DFT results

With r2SCAN-D4/SMD//B3LYP-D4 with no outer waters, we obtain for the reaction of [TiO(H₂O)₅]²⁺ with C₂H₈O₇P₂ in water to give [Ti(C₂H₇O₇P₂)(OH)(H₂O)₃]²⁺ and 2 H₂O (ligand, in any protonation state: 1-hydroxyethane-1,1-diphosphonate) (remark: not checked against measurements, and ωB97M-V/SMD's mean absolute error on binding constants is 8.1 log units) a log K_eq at 25 °C of 5.5.

With r²SCAN, we obtain for a Zn atom (bonded to 4 O; 2.98 Å from the defect) (the higher in coupling of 2 such) at an O vacancy (charge 0; the missing O was bonded to 2 In and 2 Zn; nearest metals In at 1.5 Å, Zn at 1.9 Å, In at 2.6 Å, Zn at 3.0 Å and Zn at 3.0 Å) in a-InZnO (In:Zn = 1:2) (remark: such values missed their lab check; a learned potential made the glass; the sign means little, as η is near 1) a C_Q(⁶⁷Zn) of 25.8 MHz and an electric-field-gradient (EFG) asymmetry η of 1.

Calculations on the reaction Si-N + NH3 → Si-NH2 + H-N of one molecule with one Si-N bond in a-SiCN:H (39 at.% H, Si₃₆N₂₂C₂₈H₅₄) (Si bonded to 2 N and 2 C is attacked and N bonded to 1 H and 2 Si leaves, its remaining bonds at 116° and 118° to the one 1.77 Å bond chosen for a low TS) with PBE0-D3(BJ) on r2SCAN+rVV10 geometries (remark: the glass is a bond-switching model) yield a calculated supercell bandgap at the Γ point prior to insertion of the molecule of 5.49 eV, a calculated supercell band gap at Γ with the unreacted molecule nearby of 5.46 eV, a calculated gamma-point energy gap of the simulation cell at the TS geometry of 5.46 eV and a calculated Γ–Γ gap of the periodic cell in the product configuration of 5.45 eV.

With harmonic transition-state theory on r2SCAN+rVV10//rev-vdW-DF2, we obtain for HCl* dissociation into Cl* and H* on O-precovered, Si-terminated tetragonal MoSi₂(112) (14.5 O/nm²) (in-plane cell area 1.24 nm²) (remark: the same calculation in rev-vdW-DF2 missed its lab check on clean surfaces' barriers; the layer has a lower arrangement that the search missed; the surface itself rearranges; the layer rearranges into a higher form than its reference, and a lower one may exist; may include a further rebuilding of the surface) a log10 of the reactive sticking probability at 300 °C, assuming no blocking by the layer of -5.7.